BaCa4Cd (P4/mmm, #123), biaxial ε_∥ = -1.5%, (001) plane
functional: DFT (r2SCAN)
strain normal to the (001) plane: 2.013 %